YTiTaO₆ (space group Cm, No. 8) by r2SCANh → formation energy -3.49 eV per atom
Ba16Mn8O25 (space group P2) by r2SCAN+U → formation energy -2.59 eV per atom
NdCr₁₉O₄₈ (space group R3, No. 146) by r2SCAN+U → formation energy -1.88 eV per atom
Cs₄Hg₃ZnGa₄Te₁₂ (space group C2/c, No. 15) by r2SCAN → formation energy -0.70 eV per atom